First-principles data

Within r2SCAN with half a core hole, an O atom (of a hydroxyl; neighbours Ga at 1.98 Å (which has 5 O), In at 2.03 Å (4 O); H at 0.990 Å; 0.99 Å from the defect) at interstitial H (charge +1; as a hydroxyl; nearest metals In at 2.4 Å, Ga at 2.4 Å, Ga at 2.5 Å, In at 2.6 Å and In at 3.8 Å) in amorphous In-Ga-O with In:Ga = 1:1 (smeared by 1 eV, energy axis anchored to the peak position measured for ZnO) (remark: not checked against measurements; a learned potential made the glass) is found to have an O K-edge σ_abs at peak 1 of 4 of 0.46 Mb, a σ_peak (O K-edge, 2nd of 4 peaks) of 0.81 Mb, a maximum cross-section of the 3rd of 4 peaks in the O K-edge absorption spectrum of 1.12 Mb and an O K-edge XAS peak cross-section (peak 4 of 4) of 1.05 Mb.
Within r²SCAN, an arsenic-for-nitrogen substitution adjacent to a magnesium-for-gallium substitution in wurtzite GaN in P63mc (energetically preferred configuration in each charge state) (remark: the pair may not be bound; not checked against measurements) is found to have a trace of the relaxation volume tensor for q = -1, EF at the VBM of 19.1 Å³, a relaxation volume for q = -1, EF at the CBM of 13.4 Å³, a rate of change of the formation energy with equibiaxial tensile strain in (001), charge -1, Fermi level at the top of the valence band of -372 meV/% and a strain coefficient of the formation energy for uniaxial stress along [100], tension positive, charge state q = -1, EF = VBM of -126 meV/%.
Si-Cl bond cleavage in Si(SiH3)3-Cl (cluster model of halogen-etched Si) by aqueous HF2⁻ (1 M etchant, no further explicit water, associative path) was studied in ωB97M-V/SMD//B3LYP-D4 (remark: this method missed its lab check; with so few waters the separated reactants lie too high, so the etchant seems too reactive), where its ΔG of the reactant complex vs. separated reactants (25 °C) equals 24.2 kJ mol⁻¹, its Gibbs free energy change for forming the intermediate adduct from the separated reactants at 25 °C equals -22.4 kJ mol⁻¹ and its Gibbs energy ΔG of the post-reactive complex relative to the reactants at infinite separation (25 °C) equals -36.2 kJ mol⁻¹.
Sb on N's site in TaN in P-6m2 (rich limits set by the pure elements or spontaneous vacancies, ignoring other compounds) was studied in RPBE on r2SCAN geometries (remark: not checked against measurements), where its Sb impurity formation energy in the Ta-rich limit, referenced to bulk Sb equals 8.28 eV and its Sb impurity formation energy in the N-rich limit, referenced to bulk Sb equals 10.17 eV.